Q: What does HSE06 give for TiZn5 in Cmmm (remark: without LO-TO splitting)?
A: The highest-frequency Γ mode without LO–TO splitting is 266 cm-1.

Task: estimate the HSE06 result for LaFe2Ge2 in I4/mmm (-0.8% uniaxial strain along [100]).
Answer: atomic volume 16.9 Å3/atom

Q: What does GGA-PBEsol give for MgBeZn₂Te₄ (magnesium beryllium zinc telluride) in R3m, #160 ((10-10) in-plane biaxial strain of -2.4%) (remark: without LO-TO splitting)?
A: The highest-frequency Γ mode without LO–TO splitting is 484 cm-1.

Q: What does r²SCAN+D3(BJ) give for Na₂InRhCl₆ (sodium indium rhodium chloride) in R3, #146?
A: The atomic volume is 24.4 Å3/atom.

Task: estimate the HSE06+BSE result for Ag₂HfBr₆ (silver hafnium bromide) in P-31m, #162.
Answer: binding energy of the lowest Q = 0 exciton 1.002 eV and lowest dipole-allowed exciton energy 2.613 eV

Q: What does PET-OMat-S (machine-learned potential) give for HgZn₄Te₅ (mercury zinc telluride) in R3m, #160 (under 1 GPa pressure)?
A: The lowest optical-branch frequency at the BZ center (negative for an imaginary mode) is 20.94 cm-1.

Q: What does HSE06 give for intermetallic AgLuZn in P-62m, #189 (remark: without LO-TO splitting)?
A: The highest-frequency Γ mode without LO–TO splitting is 171 cm-1.

Q: What does r²SCAN+D3(BJ)-ATM+SOC give for MgTiCu2Ga2 in P-3m1?
A: The E_f is -0.33 eV/atom.

Q: What does GGA-PBEsol give for intermetallic TaMoRu₃Rh₃ in P-6m2, #187?
A: The E_f is -0.28 eV/atom.

Task: estimate the PET-OMAD-S (machine-learned potential) result for Ta₄GeC₂P in P-6m2, #187.
Answer: atomic volume 13.6 Å3/atom

Task: estimate the r²SCAN+D3(BJ) result for chalcopyrite InAgS₂ in I-42d, #122 (under +1.5% shear between [100] and [001]).
Answer: E_strain 0.331 meV atom⁻¹ and σ_shear 0.296 GPa

Q: What does WC give for Sr2CaInO in P4/mmm?
A: The E_f is -1.40 eV/atom.